Calculated properties

rev-vdW-DF2 predicts that an ordered monolayer of C6H6O (R-OH → RO* + ½ H2, R = phenyl) on adsorbate-free Ta(110) surface (areal density 4.35 nm⁻², 2-molecule supercell) (remark: this kind of calculation missed its lab check; a ring has leant over, and binds through its carbons) has a monolayer thickness (from the uncoated surface's top atom to the molecules', not counting H) of 4.1 Å.